Simulation summary

Crystal & Symmetry & Case & Method & Remark & Result \\
\hline
amorphous InGaZnO_x (In/Ga/Zn molar ratio 2/1/1) & - & In atom (neighbours O at 2.06, 2.09, 2.10, 2.22 and 2.35 Å; nearest metal Ga at 3.12 Å), pristine, quenched model 4 & HSE06 ΔSCF on r2SCAN geometries & not checked against measurements; a learned potential made the glass & E$_B$(In 3d) − ⟨E$_B$(In 3d, defect-free film)⟩ 0.14 eV \\
amorphous InGaZnO4 (cooled at 3 K/ps) & - & In atom (with a share of the trapped electrons; neighbours O at 2.14, 2.22 and 2.39 Å; nearest metal Ga at 3.22 Å; 4.11 Å from the defect) at interstitial H (charge -1; as a hydroxyl; nearest metals Ga at 2.3 Å, Ga at 2.5 Å, In at 2.7 Å, In at 2.9 Å and Ga at 2.9 Å) & r2SCAN ΔSCF & not checked against measurements; a learned potential made the glass; it may ionize in a larger cell; metals trap two of the electrons, and in HSE06 such forms are almost never as stable as charge +1; includes a lasting rearrangement of the glass; without the cell's charged background, about 0.2 eV higher per unit of positive charge & E$_B$(In 3d) − ⟨E$_B$(In 3d, defect-free film)⟩ -0.98 eV \\
amorphous InGaZnO_x (In/Ga/Zn molar ratio 1/1/2) & - & In atom (with a share of the trapped electrons; neighbours O at 2.10, 2.15 and 2.23 Å; nearest metal Zn at 2.78 Å; 1.76 Å from the defect) at an O vacancy (charge 0; the missing O was bonded to 1 In and 2 Zn; nearest metals In at 1.8 Å, Zn at 1.8 Å, Zn at 2.2 Å, Zn at 2.8 Å and In at 3.4 Å) & LAK ΔSCF on r2SCAN geometries & not checked against measurements; a learned potential made the glass & E$_B$(In 3d) − ⟨E$_B$(In 3d, defect-free film)⟩ -0.46 eV \\
indium gallium oxide (amorphous, 3 In per 1 Ga) & - & In atom (with a share of the trapped electrons; neighbours O at 2.08, 2.10, 2.19, 2.27 and 2.38 Å; nearest metal In at 3.05 Å; 5.49 Å from the defect) at interstitial H (charge -1; as a hydroxyl; nearest metals In at 2.6 Å, Ga at 2.6 Å, In at 2.8 Å, In at 2.8 Å and In at 3.1 Å) & LAK ΔSCF on r2SCAN geometries & not checked against measurements; a learned potential made the glass; it may ionize in a larger cell; metals trap two of the electrons, and in HSE06 such forms are almost never as stable as charge +1; includes a lasting rearrangement of the glass; without the cell's charged background, about 0.2 eV higher per unit of positive charge & E$_B$(In 3d) − ⟨E$_B$(In 3d, defect-free film)⟩ -0.90 eV \\
bixbyite diindium trioxide & Ia$\bar{3}$ & Sn–O complex (Sn$_\text{In}$–O$_\text{i}$), charge +1, on the In site with 6 O at 2.13 to 2.23 Å, atom: In with 7 O at 2.15 to 2.23 Å, 2.2 Å from the defect & PBEsol ΔSCF on r2SCAN geometries & such values missed their lab check, which had only other elements & In 3d core-level shift relative to the same site in the perfect crystal 0.30 eV; In 3d core-level binding energy shift relative to the average over In sites in the perfect crystal 0.31 eV \\
amorphous InGaZnO_x (In/Ga/Zn molar ratio 1/3/6) & - & In atom (with a share of the trapped electrons; neighbours O at 2.05, 2.15, 2.21 and 2.24 Å; nearest metal Ga at 2.60 Å; 4.67 Å from the defect) at an O vacancy holding one H (charge -1; as H on metal; the missing O was bonded to 2 In, 1 Ga and 1 Zn; nearest metals In at 2.0 Å, Zn at 2.0 Å, Ga at 2.5 Å, In at 2.6 Å and Zn at 3.1 Å) & r2SCAN ΔSCF & not checked against measurements; a learned potential made the glass; the structure isn't a minimum in HSE06; metals trap two of the electrons, and in HSE06 such forms are almost never as stable as charge +1; includes a lasting rearrangement of the glass; without the cell's charged background, about 0.2 eV higher per unit of positive charge & E$_B$(In 3d) − ⟨E$_B$(In 3d, defect-free film)⟩ -0.38 eV \\
amorphous InGaZnO_x (In/Ga/Zn molar ratio 5/1/3) & - & In atom (with a share of the trapped electrons; neighbours O at 2.15, 2.18, 2.18 and 2.23 Å; nearest metal Ga at 2.99 Å; 2.12 Å from the defect) at an O vacancy (charge 0; the missing O was bonded to 2 In, 1 Ga and 1 Zn; nearest metals Ga at 1.8 Å, In at 2.1 Å, In at 2.1 Å, Zn at 2.5 Å and Ga at 3.5 Å) & LAK ΔSCF on r2SCAN geometries & not checked against measurements; a learned potential made the glass & E$_B$(In 3d) − ⟨E$_B$(In 3d, defect-free film)⟩ -0.24 eV \\
diamond cubic Si & Fd-3m & In on Si's site next to Zn on Si's site, charge -1, atom: In with 3 Si at 2.52 Å and 1 Zn at 2.85 Å, part of the defect & r2SCAN ΔSCF & such values missed their lab check, which had only other elements; one k-point can split like atoms by about 0.3 eV; less sure, as charge may have moved towards the hole & In 3d core-level shift with respect to In_Si in the -1 charge state 0.70 eV; core-hole screening contribution to the In 3d binding-energy shift with respect to substitutional In_Si with charge -1 0.00 eV \\
amorphous HfO$_2$ on an amorphous In$_2$O$_3$ substrate & - & In atom (bonded to 6 O at 2.09 to 2.38 Å; 5.1 Å into the amorphous In2O3 from the interface) in a stack & HSE06 ΔSCF & atoms' shifts narrowly missed their lab check; one small model of the interface & In 3d XPS peak shift towards higher binding energy from the average position inside the amorphous In$_2$O$_3$ -0.31 eV \\
amorphous InGaZnO_x (In/Ga/Zn molar ratio 2/3/1) & - & In atom (neighbours O at 2.09, 2.14, 2.14, 2.24, 2.30 and 2.41 Å; nearest metal Ga at 3.12 Å), pristine, quenched model 2 & r2SCAN ΔSCF & not checked against measurements; a learned potential made the glass & E$_B$(In 3d) − ⟨E$_B$(In 3d, defect-free film)⟩ -0.09 eV \\
indium zinc oxide (amorphous, 1 In per 1 Zn) & - & In atom (neighbours O at 2.11, 2.12, 2.15, 2.19, 2.24 and 2.36 Å; nearest metal In at 3.12 Å; 2.94 Å from the defect) at interstitial H (charge +1; as a hydroxyl; nearest metals Zn at 2.5 Å, Zn at 2.5 Å, In at 2.8 Å, In at 2.9 Å and In at 3.1 Å) & r2SCAN ΔSCF & not checked against measurements; a learned potential made the glass; without the cell's charged background, about 0.2 eV higher per unit of positive charge & E$_B$(In 3d) − ⟨E$_B$(In 3d, defect-free film)⟩ 0.05 eV \\
amorphous HfO$_2$ on an amorphous InGaZnO$_4$ substrate & - & In atom (bonded to 5 O at 2.08 to 2.18 Å; 2.6 Å from the defect's centre; 4.5 Å into the amorphous InGaZnO4 from the interface) at an O vacancy (charge 0; 5.2 Å into the amorphous InGaZnO4 from the interface) in a stack & r2SCAN ΔSCF on HSE06 geometries & atoms' shifts narrowly missed their lab check; one small model of the interface & In 3d binding energy shift with respect to the same atom without the defect 0.24 eV \\
amorphous InGaZnO_x (In/Ga/Zn molar ratio 5/1/6) & - & In atom (with a share of the trapped electrons; neighbours O at 2.20, 2.21, 2.22, 2.30 and 2.45 Å; nearest metal Ga at 2.71 Å; 1.98 Å from the defect) at an O vacancy (charge 0; the missing O was bonded to 1 In, 1 Ga and 2 Zn; nearest metals Ga at 1.5 Å, In at 2.0 Å, Zn at 2.1 Å, Zn at 2.8 Å and Zn at 2.9 Å) & HSE06 ΔSCF on r2SCAN geometries & not checked against measurements; a learned potential made the glass & E$_B$(In 3d) − ⟨E$_B$(In 3d, defect-free film)⟩ -0.33 eV \\
amorphous InGaZnO_x (In/Ga/Zn molar ratio 4/2/3) & - & In atom (with a share of the trapped electrons; neighbours O at 2.06, 2.21 and 2.24 Å; nearest metal In at 2.84 Å; 4.22 Å from the defect) at interstitial H (charge -1; as a hydroxyl; nearest metals Zn at 2.4 Å, In at 2.6 Å, In at 2.6 Å, In at 3.0 Å and In at 3.0 Å) & LAK ΔSCF on r2SCAN geometries & not checked against measurements; a learned potential made the glass; it may ionize in a larger cell; metals trap two of the electrons, and in HSE06 such forms are almost never as stable as charge +1; includes a lasting rearrangement of the glass; without the cell's charged background, about 0.2 eV higher per unit of positive charge & E$_B$(In 3d) − ⟨E$_B$(In 3d, defect-free film)⟩ -0.41 eV \\
amorphous InGaZnO_x (In/Ga/Zn molar ratio 10/1/1) & - & metal with a share of the trapped electrons at an O vacancy holding one H (charge -1; with two electrons trapped on metals) & LAK ΔSCF on r2SCAN geometries & not checked against measurements; a learned potential made the glass; without the cell's charged background, about 0.2 eV higher per unit of positive charge; most sites may ionize in a larger cell; some sites include a lasting rearrangement of the glass; most sites are probably less stable than at charge +1 & site-averaged In 3d CLS (11 In sites, site BE minus mean In BE in the defect-free film) -0.45 eV; lowest shift in In 3d core-electron binding energy (ΔCEBE) among 11 indium sites, measured from the indium mean in the defect-free film -1.10 eV; In 3d binding energy minus its mean over In atoms in the defect-free film, highest of 11 sites where the atom in question is In -0.06 eV; average In 3d binding energy shift of the 3 In atoms coordinated by 3 O, with respect to the In average in the defect-free film -0.49 eV; average In 3d binding energy shift of the 6 In atoms coordinated by 4 O, with respect to the In average in the defect-free film -0.51 eV \\
amorphous In-Ga-Zn oxide (In:Ga:Zn = 3:1:2) & - & In atom (neighbours O at 2.18, 2.18, 2.23, 2.25, 2.25 and 2.32 Å; nearest metal Ga at 3.05 Å; 2.59 Å from the defect) at interstitial H (charge +1; as a hydroxyl; nearest metals In at 2.6 Å, In at 2.6 Å, In at 2.7 Å, In at 3.1 Å and In at 3.3 Å) & LAK ΔSCF on r2SCAN geometries & not checked against measurements; a learned potential made the glass; without the cell's charged background, about 0.2 eV higher per unit of positive charge & E$_B$(In 3d) − ⟨E$_B$(In 3d, defect-free film)⟩ 0.40 eV \\
amorphous InGaZnO_x (In/Ga/Zn molar ratio 1/2/1) & - & In atom (with a share of the trapped electrons; neighbours O at 2.14, 2.20, 2.25, 2.26 and 2.27 Å; nearest metal Ga at 2.81 Å; 2.0 Å from the defect) at an O vacancy holding one H (charge -1; as H on metal; the missing O was bonded to 1 In, 2 Ga and 1 Zn; nearest metals Ga at 1.8 Å, In at 2.0 Å, In at 2.2 Å, Zn at 2.5 Å and In at 3.2 Å) & LAK ΔSCF on r2SCAN geometries & not checked against measurements; a learned potential made the glass; the structure isn't a minimum in HSE06; metals trap two of the electrons, and in HSE06 such forms are almost never as stable as charge +1; without the cell's charged background, about 0.2 eV higher per unit of positive charge & E$_B$(In 3d) − ⟨E$_B$(In 3d, defect-free film)⟩ -0.51 eV \\
amorphous In-Ga-Zn oxide (In:Ga:Zn = 3:1:1) & - & In atom (with a share of the trapped electrons; neighbours O at 2.16, 2.17, 2.23 and 2.28 Å; nearest metal In at 2.88 Å; 1.66 Å from the defect) at an O vacancy (charge 0; the missing O was bonded to 3 In; nearest metals In at 1.7 Å, In at 1.8 Å, In at 2.2 Å, In at 3.2 Å and Ga at 3.6 Å) & r2SCAN ΔSCF & not checked against measurements; a learned potential made the glass & E$_B$(In 3d) − ⟨E$_B$(In 3d, defect-free film)⟩ -0.31 eV \\
amorphous InGaZnO_x (In/Ga/Zn molar ratio 2/1/3) & - & In atom (neighbours O at 2.03, 2.17, 2.17, 2.22, 2.24 and 2.39 Å; nearest metal Zn at 2.89 Å), pristine, quenched model 2 & LAK ΔSCF on r2SCAN geometries & not checked against measurements; a learned potential made the glass & E$_B$(In 3d) − ⟨E$_B$(In 3d, defect-free film)⟩ 0.27 eV \\
amorphous Al2O3 on amorphous InGaZnO4 & - & In atom (bonded to 3 O at 2.11 to 2.31 Å and 1 Al at 2.87 Å; 2.0 Å from the defect's centre; 0.9 Å into the amorphous InGaZnO4 from the interface) at an O vacancy (charge 0; 0.4 Å into the amorphous Al2O3 from the interface) in a stack & PBEsol ΔSCF on HSE06 geometries & atoms' shifts narrowly missed their lab check; one small model of the interface; includes a wider rearrangement of the stack & In 3d binding energy shift with respect to the same atom without the defect -0.79 eV; initial-state term of ΔE$_B$(In 3d) relative to the same atom in the defect-free model -0.34 eV; final-state component of the In 3d CLS vs. the same atom in the defect-free cell -0.45 eV \\
amorphous InGaZnO_x (In/Ga/Zn molar ratio 4/1/1) & - & In atom (neighbours O at 2.01, 2.11, 2.12, 2.20 and 2.25 Å; nearest metal In at 3.16 Å), pristine, quenched model 1 & HSE06 ΔSCF on r2SCAN geometries & not checked against measurements; a learned potential made the glass & E$_B$(In 3d) − ⟨E$_B$(In 3d, defect-free film)⟩ 0.15 eV \\
amorphous InGaZnO_x (In/Ga/Zn molar ratio 2/1/2) & - & In atom (with a share of the trapped electrons; neighbours O at 2.02, 2.11, 2.12 and 2.19 Å; nearest metal Zn at 2.96 Å; 2.21 Å from the defect) at an O vacancy holding one H (charge -1; as H on metal; the missing O was bonded to 3 In and 1 Ga; nearest metals Ga at 1.6 Å, In at 2.2 Å, In at 2.4 Å, In at 2.5 Å and Ga at 3.4 Å) & HSE06 ΔSCF on r2SCAN geometries & not checked against measurements; a learned potential made the glass; the structure isn't a minimum in HSE06; it may ionize in a larger cell; metals trap two of the electrons, and in HSE06 such forms are almost never as stable as charge +1; without the cell's charged background, about 0.2 eV higher per unit of positive charge & E$_B$(In 3d) − ⟨E$_B$(In 3d, defect-free film)⟩ -0.23 eV \\
amorphous In-Zn oxide (In:Zn = 2:1) & - & In atom (with a share of the trapped electrons; neighbours O at 2.14, 2.14, 2.16 and 2.16 Å; nearest metal In at 2.80 Å; 3.5 Å from the defect) at interstitial H (charge -1; as a hydroxyl; nearest metals In at 2.5 Å, In at 2.8 Å, In at 2.8 Å, In at 3.1 Å and In at 3.4 Å) & r2SCAN ΔSCF & not checked against measurements; a learned potential made the glass; metals trap two of the electrons, and in HSE06 such forms are almost never as stable as charge +1; includes a lasting rearrangement of the glass; without the cell's charged background, about 0.2 eV higher per unit of positive charge & E$_B$(In 3d) − ⟨E$_B$(In 3d, defect-free film)⟩ -0.48 eV \\
amorphous In-Zn oxide (In:Zn = 1:2) & - & In atom (with a share of the trapped electrons; neighbours O at 2.12, 2.13, 2.22, 2.28 and 2.52 Å; nearest metal Zn at 2.67 Å; 1.97 Å from the defect) at an O vacancy (charge 0; the missing O was bonded to 2 In and 2 Zn; nearest metals In at 2.0 Å, Zn at 2.0 Å, Zn at 2.1 Å, In at 2.4 Å and Zn at 3.4 Å) & HSE06 ΔSCF on r2SCAN geometries & not checked against measurements; a learned potential made the glass; it may ionize in a larger cell & E$_B$(In 3d) − ⟨E$_B$(In 3d, defect-free film)⟩ -0.77 eV \\